Computed values

electron-impact ion-pair formation from gas-phase TaH2F3 giving TaHF3⁺ and H⁻ / r2SCAN-D4//ωB97X-D3(BJ) (remark: not checked against measurements) / thermochemical threshold energy at 0 K: 9.75 eV
AlN [P6_3mc], wurtzite phase, strained uniaxially along the (0001) normal, zero transverse strain / RPBE (remark: not checked against measurements) / ideal strength in uniaxial strain (first peak of the true stress): 34.3 GPa / engineering tensile strain at the peak stress: 15 %
amorphous HfO2 with 6.7 OH per nm², after adsorbing 1.7 HF per nm², 1.20 nm² cell / r2SCAN+rVV10 (remark: a rebuilt layer, which a real surface needn't reach; from a provisional projection; one patch of a glass that a learned potential made) / mean H-O ICOHP (added H bonded to 1 O): -9.16 eV / mean H-O bond order ICOBI (added H bonded to 1 O): 0.76
bare Si(100), with buckled dimers (p(2×2)) versus methylated amorphous SiO2 (a model of SiOCH), with 2.8 Si-CH3 and 1.4 OH per nm², initial uptake of SiH3Cl with no inhibitor, precursor at 10 Pa / transition-state theory on rev-vdW-DF2//r2SCAN+rVV10 (no better than guessing on published processes) (remark: this method missed its lab check on sticking probabilities; first steps on ideal surfaces, not a film's selectivity; one patch of a glass that a learned potential made; the limits are for a further step that takes 1 s or no time; the slab may have a lower form; this approach missed its lab check on selectivity) / lower limit of log10 of the uptake rate on bare Si over that on SiOCH (600 °C): 4.4 / upper limit of log10 of the uptake rate on bare Si over that on SiOCH (600 °C): 5.5